First-principles data

FeGe2LaRu (I-4m2, No. 119) / r2SCAN / La 5d projected DOS at the Fermi level (states/eV per La atom): 0.47 / La 4f projected DOS at the Fermi level (states/eV per La atom): 0.062 / Fe 3d projected DOS at the Fermi level (states/eV per Fe atom): 0.91 / Ru 4d projected DOS at the Fermi level (states/eV per Ru atom): 0.62 / Ge 4s projected DOS at the Fermi level (states/eV per Ge atom): 0.015 / Ge 4p projected DOS at the Fermi level (states/eV per Ge atom): 0.14
Ca2Ge7Rh12 (P-6, No. 174) / r2SCAN / Ca 3d projected DOS at the Fermi level (states/eV per Ca atom): 0.16 / Rh 4d projected DOS at the Fermi level (states/eV per Rh atom): 0.57 / Ge 4s projected DOS at the Fermi level (states/eV per Ge atom): 0.039 / Ge 4p projected DOS at the Fermi level (states/eV per Ge atom): 0.24
Mg3Pt2Sn2 (P63/mmc, No. 194) / r2SCAN / Pt 5d projected DOS at the Fermi level (states/eV per Pt atom): 0.12 / Sn 5s projected DOS at the Fermi level (states/eV per Sn atom): 0.057 / Sn 5p projected DOS at the Fermi level (states/eV per Sn atom): 0.36
B4HoOs (Pbam, No. 55) / r2SCAN / Ho 5d projected DOS at the Fermi level (states/eV per Ho atom): 0.14 / Os 5d projected DOS at the Fermi level (states/eV per Os atom): 0.35 / B 2p projected DOS at the Fermi level (states/eV per B atom): 0.072
Ca2GePt (P21/m, No. 11) / r2SCAN / Ca 3d projected DOS at the Fermi level (states/eV per Ca atom): 0.17 / Pt 5d projected DOS at the Fermi level (states/eV per Pt atom): 0.18 / Ge 4s projected DOS at the Fermi level (states/eV per Ge atom): 0.008 / Ge 4p projected DOS at the Fermi level (states/eV per Ge atom): 0.47
BiCePd6 (P4/mmm, No. 123) / r2SCAN / Ce 5d projected DOS at the Fermi level (states/eV per Ce atom): 0.20 / Ce 4f projected DOS at the Fermi level (states/eV per Ce atom): 1.46 / Pd 4d projected DOS at the Fermi level (states/eV per Pd atom): 0.17 / Bi 6s projected DOS at the Fermi level (states/eV per Bi atom): 0.030 / Bi 6p projected DOS at the Fermi level (states/eV per Bi atom): 0.87
Mg2RhGa6 (P-3m1) / r2SCAN / Rh 4d projected DOS at the Fermi level (states/eV per Rh atom): 0.47 / Ga 4s projected DOS at the Fermi level (states/eV per Ga atom): 0.088 / Ga 4p projected DOS at the Fermi level (states/eV per Ga atom): 0.27
OsRhTe2Th4 (P2/m, No. 10) / r²SCAN+rVV10 / Th 6d projected DOS at the Fermi level (states/eV per Th atom): 0.62 / Th 5f projected DOS at the Fermi level (states/eV per Th atom): 0.18 / Os 5d projected DOS at the Fermi level (states/eV per Os atom): 0.059 / Rh 4d projected DOS at the Fermi level (states/eV per Rh atom): 0.056 / Te 5s projected DOS at the Fermi level (states/eV per Te atom): 0.012 / Te 5p projected DOS at the Fermi level (states/eV per Te atom): 0.061